With PBEsol, we obtain for a 3-atom Bi cluster on clean beta-phase Si3N4(0001) (unreacted with the surface) (remark: the same calculation in r2SCAN+rVV10 missed its lab check; the surface is metastable, as it has a lower form) a ΔE(upright or heaped − flat-lying) of 2.62 eV.
Calculations on Ga/W(110) (single adatom) with RPBE (remark: the same calculation in r2SCAN+rVV10 missed its lab check on metal adatoms) yield an E_ads (vs. isolated atom, negative = bound) of -3.082 eV.
Calculations on the band of the O-H stretch of weakly hydrogen-bonded OH bonded to three Mg (2 modes per cell) at the reacting site after the step O-H* + Hf(NMe2)4 → O-Hf(NMe2)3* + HNMe2 on hydroxylated MgO(111), with 13.1 bridging OH per nm² (0.9 nm² cell) with PBEsol (remark: the product may have lower forms) yield an average length of the bonds undergoing the stretching vibration of 0.966 Å.
Calculations on gaseous Pd(OH)(hfac)⁺ (doublet, cation of: (hexafluoroacetylacetonato)(hydroxo)palladium) with ωB97X-D3(BJ) yield a Hirshfeld charge on Pd of 0.94 e, a Hirshfeld charge of the hydroxo ligand of 0.04 e, a Hirshfeld group charge of the hexafluoroacetylacetonato ligand of 0.02 e, a Hirshfeld ρs(Pd) of 0.37, a spin population (Hirshfeld) of the hydroxido ligand of 0.58 and a Hirshfeld spin population on the hexafluoroacetylacetonato ligand of 0.05.
With rev-vdW-DF2, we obtain for an ordered monolayer of the amine C4H11N (R-NH2 → RNH2*, R = butyl) on clean rutile GeO2 (110) surface (molecular coverage 2.8 nm⁻², 1 per periodic cell) (remark: this kind of calculation missed its lab check; sensitive to the slab's thickness; such changes were mostly too negative) a WF shift vs. uncoated substrate (flat-band vacuum-level step) of -2.81 eV.
Calculations on an unsupported (111) film with a thickness of 1.53 nm, made of cubic Al2Sc [Fd-3m] (slab of 13 atomic layers cleaved to leave Al 1.64 Å above the underlying Sc plane on each face) with PBEsol on rescaled r2SCAN geometries yield a density of states at the Fermi level of 0.500 states/(eV atom).
Calculations on an interstitial O atom beneath the Ti(0001) surface (most stable subsurface site within 2.15 Å of the surface, 1.9 O per nm²) with r2SCAN+rVV10 on rescaled rev-vdW-DF2 geometries (remark: the same calculation in rev-vdW-DF2 missed its lab check on pure metals; magnetic, but relaxed without spin) yield an energy of absorption of oxygen with respect to gaseous H2O minus H2 (negative when exothermic) of -3.21 eV and a relative energy vs. surface O of 0.80 eV.
With HSE06, we obtain for a Si vacancy defect near the (111) Si/SiO2 interface (Δz = 0.9 Å into Si from interface 1, bonded to 1 O, 3 Si) (remark: one site in one model; includes a wider rearrangement of the stack; the carrier is trapped on other atoms nearby; its rebonding leaves an atom further out short of a bond; a broken-symmetry spin state; this method missed its lab check) a defect level (0/-1) above EV of silicon of 0.94 eV, an Ec − E(0/-1), Si of 0.18 eV, a defect level (0/-1) above EV of a-SiO2 of 4.44 eV and an E_CBM(a-SiO2) − ε(0/-1) of 3.03 eV.
Calculations on the Cu-Sn pair (Cu(i)–Sn(Si)) in alpha-quartz silica (charge +2, spin 1/2, about C1 symmetry, nucleus: Sn with 4 O at 1.86 to 2.00 Å, part of the defect, 2.98 Å from the atom with the most spin) with DD-PBE0 on HSE06 geometries yield a spin density integrated over the atom's Voronoi cell of 0.000 electrons.
With r2SCAN, we obtain for an O antisite on the N site in sinoite (disilicon dinitride oxide) (μ_tot(q = 0) = 1 μB, μ_tot(q = -1) = 0 μB, q = -1 in a metastable atomic configuration) (remark: one charge is never the lowest (negative U); this method missed its lab check) a (0/1−) CTL above the VBM of 3.87 eV and a (0/1−) CTL below the CBM of 1.76 eV.
Calculations on the aqueous cleavage of the Ta-O bond of TaO(OH)2-OTaO(OH)2 (a cluster model of Ta2O5) by HF2⁻ (no further explicit waters, etchant at 1 mol/L, a path on which the metal first binds the new group) with LC-ωPBE-D3(BJ)/SMD//B3LYP-D4 (remark: this method missed its lab check; includes the metal's uptake of water; the metal may hold too few waters; with so few waters the separated reactants lie too high, so the etchant seems too reactive; forms with a further bridge, which can be much lower, were left out) yield a relative Gibbs energy of the pre-reactive complex (25 °C, separated reactants as zero) of 4.8 kJ mol⁻¹, a ΔG_TS1 referenced to the separate reactants (Ta–F bond making and H transfer, T = 25 °C) of 16.1 kJ mol⁻¹, a G(first intermediate) − G(separated reactants) at 25 °C (intermediate with the bond intact and a new non-water group on the metal) of -46.5 kJ mol⁻¹, a Gibbs free energy change at 25 °C from the separated reactants to the second intermediate, with the bond intact and a new non-water ligand on the metal center of -105.8 kJ mol⁻¹ and a Gibbs free energy change from the separated reactants to the product complex at 25 °C of -57.0 kJ mol⁻¹.
With r2SCAN-D4/SMD//B3LYP-D4, we obtain for the aqueous cleavage of the Ga-O bond of Ga(OH)2(H2O)-OGa(OH)2(H2O) (a cluster model of Ga2O3) by two HF (3 further explicit waters, etchant at 1 mol/L, its parts already together, a path on which the metal first binds the new group) (remark: this method missed its lab check; the change with temperature is unreliable; the metal has fewer neighbors than in many solids, so may react far more easily than its film; the metal may hold too few waters; ωB97M-V's barriers on metals are below measured ones; forms with a further bridge, which can be much lower, were left out) a log10 of the reaction rate per bond in 1/s from the Eyring equation at 80 °C with the preassociated etchant complex at 1 M of 7.8.